1. layered hexagonal (held flat) Zn0.67Mg0.33O with Ca on 8.33% of the cation sites, stress-free, one quasi-random Zn28Mg16Ca4O48 cell: HSE06 on r2SCAN+rVV10 geometries (remark: this method missed its lab check) theoretical band gap (counting any defect levels) 3.25 eV
2. bilayer of BiTeCl (Cl-Bi-Te from the bottom) on BiTeCl (Te-Bi-Cl from the bottom) in AbC AcB stacking, anion positions in capital letters, lowest atomic plane first: HSE06 on r2SCAN+rVV10 geometries (remark: not checked against measurements) theoretical band gap 2.35 eV
3. zinc blende AlN co-doped with 16.7% Ga and 16.7% Gd on the cation sites, cell and ions relaxed to zero stress, single Al32Ga8Gd8N48 SQS cell: DFT (PBEsol) (remark: the same calculation in HSE06 missed its lab check; 4f levels left out) theoretical band gap (counting any defect levels) 2.66 eV
4. zinc blende GaN co-doped with 12.5% Sr and 12.5% Zr on the cation sites, cell and ions relaxed to zero stress, single Ga36Sr6Zr6N48 SQS cell: DFT-LDA (remark: the same calculation in HSE06 missed its lab check) theoretical band gap (counting any defect levels) 1.05 eV
5. P21/c HfO2 with 6.25% of the cations replaced by Ag, charge-balanced by O vacancies at 4.69% site concentration, cell and ions relaxed to zero stress, single Hf30Ag2O61 SQS cell: hybrid DFT (HSE06) (remark: not checked against measurements) theoretical band gap (counting any defect levels) 3.87 eV
6. wurtzite Al0.67Sc0.33N with Ti on 8.33% of the cation sites and C on 8.33% of the anion sites, zero stress, one Al28Sc16Ti4C4N44 SQS supercell, best unconstrained minimum-energy path found for switching 48 f.u.: HSE06 on r2SCAN+rVV10 geometries theoretical band gap (at the transition state) 1.81 eV
7. Si/Sn co-doped tetragonal HfO2 (P42/nmc) with 6.25% Si and 6.25% Sn on the cation sites, cell and ions relaxed to zero stress, single Hf28Si2Sn2O64 SQS cell: hybrid DFT (HSE06) (remark: not checked against measurements; the tetragonal cell is distorted, and is tetragonal only on average) theoretical band gap (counting any defect levels) 5.36 eV
8. (Ca, Zr) co-doped layered hexagonal AlN with 8.33% Ca and 8.33% Zr on the cation sites, layers held flat, epitaxially strained to the (0001) plane of the wurtzite phase at -2% biaxial strain, single Al40Ca4Zr4N48 SQS: DFT-LDA (remark: the same calculation in HSE06 missed its lab check) theoretical band gap (counting any defect levels) 1.62 eV
9. two-layer GaS in parallel orientation (lower layer AbbA, upper layer BccB), biaxial strain of +2%, stacking sequence read from the bottom up, capital letters denote anions: HSE06 on r2SCAN+rVV10 geometries (remark: not checked against measurements) theoretical band gap 2.69 eV
10. polar orthorhombic (Pca21) ZrO2 with Al on 12.5% of the cation sites and compensating vacancies on 3.12% of the O sites, (001) film at +2% biaxial strain, one quasi-random Zr28Al4O62 cell: r2SCAN+rVV10 (remark: not checked against measurements; the polar phase is strongly distorted; a more distorted form of the stress-free polar phase is lower) theoretical band gap (counting any defect levels) 4.10 eV
11. wz-AlN:Mg,Ta with 25% Mg and 12.5% Ta as percentages of all cation sites, (0001)-oriented film at -3% biaxial strain, single Al30Mg12Ta6N48 special quasirandom structure, lowest unconstrained polarization-switching path found for 48 formula units: HSE06 on r2SCAN+rVV10 geometries theoretical band gap (at the transition state) 2.16 eV
12. polar Pca2₁ HfO2 containing La on 6.25% of cation sites together with compensating O-site vacancies on 1.56% of O sites, in-plane cell vectors of the polar phase's (001) plane scaled by +2% biaxial strain, own orientation of lowest energy, one special quasi-random Hf30La2O63 cell: DFT (r2SCAN) (remark: not checked against measurements) theoretical band gap (counting any defect levels) 4.08 eV